theta-CuAl2 (I4/mcm), Fe on Al's site / GGA-PBEsol (remark: not checked against measurements) / minimum principal component of the elastic dipole tensor (positive = expansive): -6.8 eV / intermediate principal elastic dipole component (sign convention: positive = expansive): -3.7 eV / largest principal value of the elastic dipole tensor (positive for lattice expansion): -2.5 eV
Ge (germanium), Ge self-interstitial (Ge_i), most stable geometry for each charge state / DD-r2SCAN / lowest eigenvalue of the elastic dipole tensor in charge state 0 (positive for lattice expansion): 7.6 eV / median of the three elastic dipole tensor eigenvalues for the defect with charge 0 (positive when the crystal tends to expand): 9.5 eV / elastic dipole tensor, max. principal value (q = 0, > 0 for expansion): 16.2 eV